Calculated properties

compound  space group  functional  result
Ni5GaSi  No. 123  r²SCAN  nearest-neighbour Ni–Si distance 2.26 angstrom; nearest-neighbour Ni–Ga distance 2.50 angstrom; Ni–Ni nearest-neighbor distance 2.50 angstrom
HfRhAu  I4mm  r²SCAN  nearest-neighbour Hf–Rh distance 2.73 angstrom; nearest-neighbour Rh–Au distance 2.85 angstrom
BaPd4BiP2  No. 123  r²SCAN  nearest-neighbour Pd–P distance 2.35 angstrom; nearest-neighbour Pd–Bi distance 2.86 angstrom; nearest-neighbour Ba–P distance 3.50 angstrom
Sc2Co3Zn  No. 166  r²SCAN  Co–Co nearest-neighbor distance 2.45 angstrom; nearest-neighbour Co–Zn distance 2.53 angstrom; nearest-neighbour Sc–Co distance 2.86 angstrom
Li3PaU2S6  No. 12  r²SCAN  nearest-neighbour Li–S distance 2.69 angstrom; nearest-neighbour Pa–S distance 2.75 angstrom; nearest-neighbour U–S distance 2.79 angstrom
Li2AgScI6  No. 146  r²SCAN+rVV10  nearest-neighbour Sc–I distance 2.89 angstrom; nearest-neighbour Li–I distance 2.96 angstrom; nearest-neighbour Ag–I distance 2.98 angstrom
Ti3Mo2  R-3m  r²SCAN  Mo–Mo nearest-neighbor distance 2.53 angstrom; nearest-neighbour Ti–Mo distance 2.67 angstrom
Cs3K2TcO6  No. 12  r²SCAN  nearest-neighbour Tc–O distance 1.90 angstrom; nearest-neighbour K–O distance 2.72 angstrom; nearest-neighbour Cs–O distance 2.84 angstrom